DFT results

silicon (100) (clean p(2×2) asymmetric-dimer starting surface, HF uptake 5.1 nm⁻²), recoil ejection of H from the surface, outermost H coordinated to 1 Si of the surface, kicked straight out along the normal, lateral cell area 1.18 nm², 0 K | r2SCAN meta-GGA | length of its H-Si bond to the surface (before the kick): 1.48 Å | Bader charge of the kicked H (before the kick): -0.59 e
clean (0001) surface of β-Si3N4, surface N atom (bonded to 2 Si, and to O of the adsorbate; 0.2 Å below the adsorbate-free surface's top heavy atom) beside reacted O3 (split into O (on Si) and O2 (on N and Si)), at a coverage of 0.67/nm² | r2SCAN on r2SCAN+rVV10 geometries (remark: the surface is metastable, as it has a lower form; other products may be lower; less sure, as electrons probably drifted into a level that the hole pulls down) | Bader charge of N (with the core hole, counting its charge): -1.05 e
Mo(110) (clean surface), reaction Mo(PhEt)2 → C16H19Mo* + H* (by C-H scission; Mo(PhEt)2 = bis(ethylbenzene)molybdenum) at a full inhibitor layer of pyridine (bound by pyridine → C5H4N* + ½ H2; 4.6 per nm²), 1.54 nm² surface unit cell, gas-phase pressure of 10 Pa | transition-state theory on optB88-vdW//r2SCAN+rVV10 (remark: not checked against measurements; a structure isn't fully relaxed; assumes that the H is carried off; with estimated vibrations) | log10 of the net rate per site in s⁻¹, ignoring competing reactions (150 °C): -12.4 | log10 of the net rate per site in s⁻¹, ignoring competing reactions (250 °C): -10.4 | log10 of the net rate per site in s⁻¹, ignoring competing reactions (350 °C): -9.1
non-crystalline In-Zn oxide of metal composition In:Zn = 1:3, In atom (bonded to 5 O; 2.57 Å from the defect) at an O vacancy (charge +2; the missing O was bonded to 2 In and 2 Zn; nearest metals Zn at 1.8 Å, Zn at 2.4 Å, In at 2.6 Å, Zn at 2.6 Å and In at 2.7 Å) | r2SCAN meta-GGA (remark: not checked against measurements; a learned potential made the glass; without the cell's charged background, about 0.2 eV higher per unit of positive charge; with the core hole its sign may differ) | initial-state In 1s binding-energy shift (relative to its element's mean in the defect-free film): -0.06 eV | initial-state In 1s binding-energy shift (relative to the same atom without the defect): 0.07 eV